Calculated properties

hybrid DFT (HSE06) gives Se substituting for S in Y6ZnTe3S2 (C2/m) (1 in 6) a substitution energy of 0.32 eV.